formula, symmetry, functional, remark, enthalpy of formation [eV/atom]
BeHg3Te4, I-42m, GAM, -, 0.03
rhombohedral KIrS2, R-3m, MACE-MPA-0 (machine-learned potential), -, -0.43
tetragonal NbRu3Si2, P4/mmm, TPSS, -, -0.59
tetragonal PbGe7, P-4m2, LDA, -, 0.09
rhombohedral LiGePSe, R3m, OFR2, -, -0.48
monoclinic HfSiP2, Pm, BEEF-vdW, -, -0.69
Mg3ZnO4, Pm, RPA@r²SCAN, -, -2.65
trigonal Ti2SSe2Te, P3m1, rVV10, -, -1.06
tetragonal TaV5W2, I4/mmm, PET-MAD-S 1.6 (machine-learned potential), -, -0.07
tetragonal HfTi3N4, I4/mmm, RPA@r²SCAN, -, -1.76
orthorhombic CaTi2N3, Immm, r²SCAN+SOC, -, -1.72
HfIrRhIn, I-4m2, LDA, -, -0.77
InCdBiCl6, P312, r2SCAN, -, -1.19
trigonal CaAlGeH, P3m1, PBEsol, -, -0.50
Tl2BaCd2O4, C2/m, HSE06, -, -1.11
hexagonal Nb2NiAl3, P63/mmc, r2SCAN, -, -0.58
rhombohedral CdPbF6, R-3, HSE06, doubtful: it relaxed to a cell whose proportions differ from the given one's by over 8%, -2.12
AuAlSeS, Pma2, r²SCAN+D3(BJ), -, -0.74
monoclinic Rb2PbCd2S4, C2/m, PET-MAD-S 1.6 (machine-learned potential), -, -1.02
Ga5AlN6, P3m1, r2SCAN, doubtful: two programs disagree under PBEsol, -0.80
monoclinic Ba3IrO6, C2/m, PBEsol, not the ground state, -2.08
orthorhombic Nb11Ni, Immm, SevenNet-0 (machine-learned potential), -, -0.01
tetragonal CsRbTe, P4/nmm, r2SCAN, -, -1.23
orthorhombic Mg2Zn2S3Se, Cmm2, PET-OMAD-S (machine-learned potential), -, -1.06
rhombohedral SrCaS2O8, R-3, r2SCAN, -, -2.37
ScInS2, P63/mmc, r2SCAN, -, -1.54
BaSrBi2S5, Cm, WC, doubtful: it includes the strain energy of another functional's geometry, -1.13
YCu2Zn3, P6/mmm, LDA, -, -0.33
trigonal PdAg2, P-3m1, PBEsol, -, -0.04
orthorhombic OsTeSe, Pmn21, r2SCAN, doubtful: two programs disagree under PBEsol, -0.19
monoclinic Mg2NbN3, C2/c, optB86b-vdW, doubtful: it includes the strain energy of another functional's geometry, -1.23
rhombohedral In4N2PAs, R3m, r2SCAN, -, -0.01